CaGeN [#129], +3% uniaxial strain along [001] by mTASK → density of states within about 0.2 eV of the Fermi level 0.150 states/eV per atom
GaSb3Se4Te2 [#160], -0.8% biaxial strain in the (0001) plane by rVV10 → density of states within about 0.2 eV of the Fermi level 0.122 states/eV per atom, energy relative to the unstrained cell 0.859 meV/atom, mean in-plane stress, positive in tension -0.587 GPa
Ba2TaSnO6 [#123], -1.5% uniaxial strain along [110] by r2SCAN+SOC → density of states within about 0.2 eV of the Fermi level 0.116 states/eV per atom, energy relative to the unstrained cell 2.290 meV/atom, uniaxial stress, positive in tension -3.393 GPa
Pd2AuZn3 [P4/mmm], at 5 GPa by AM05 → density of states within about 0.2 eV of the Fermi level 0.292 states/eV per atom
Cd3Pt4Al [I4/mmm] by optB86b-vdW → density of states within about 0.2 eV of the Fermi level 0.248 states/eV per atom
Mg4IrPtSi2 [#187], on the lattice of Mg4IrPtAl2 by rev-vdW-DF2 → density of states within about 0.2 eV of the Fermi level 0.165 states/eV per atom
Ge5C [#156] by WC → density of states within about 0.2 eV of the Fermi level 0.086 states/eV per atom
TaPd [#129], +0.8% uniaxial strain along [100] by HSE06 → density of states within about 0.2 eV of the Fermi level 0.362 states/eV per atom, mean Fermi velocity 6.034 10⁵ m/s, energy relative to the unstrained cell 0.538 meV/atom, uniaxial stress, positive in tension 1.248 GPa
W2Mo [Cmmm] by AM05 → density of states within about 0.2 eV of the Fermi level 0.490 states/eV per atom
MgAg3 [P63/mmc] by LAK → density of states within about 0.2 eV of the Fermi level 0.249 states/eV per atom
AgZrRuRh [F-43m], on the lattice of MgZrRuRh by r2SCAN → density of states within about 0.2 eV of the Fermi level 1.049 states/eV per atom, mean Fermi velocity 2.740 10⁵ m/s, Drude plasma energy (mean over directions) 4.346 eV, resistivity times mean free path, ρλ (mean over directions) 8.625 10⁻¹⁶ Ω m²
AuMg2GaO4 [#121], on the lattice of AgMg2GaO4 by optPBE-vdW → density of states within about 0.2 eV of the Fermi level 0.141 states/eV per atom